Task: estimate the HSE06 on r²SCAN geometries result for an O atom (bonded to 1 In and 2 Zn; 3.10 Å from the defect) at interstitial H (charge +1; as a hydroxyl; nearest metals Zn at 2.4 Å, Zn at 2.5 Å, Zn at 2.5 Å, In at 2.7 Å and Ga at 2.9 Å) in InGaZnO4 in the amorphous state (remark: such values missed their lab check; a learned potential made the glass).
Answer: quadrupole coupling C_Q of ¹⁷O 5.24 MHz